Simulation summary

At the r2SCAN+rVV10 shifted to the HSE06 gap level, K$_{2}$TbDyTe$_{4}$ (P2/m, monoclinic) (remark: 4f levels left out) shows a calculated offset of the absorption onset above the band gap of 0.95 eV, an energy at which direct absorption first reaches 10 per micrometre of 2.91 eV, an α$_{direct}$ at λ = 589 nm of 0.00 per μm and a photovoltaic efficiency limit of a 0.5 μm film from direct optical transitions of 4.2 %.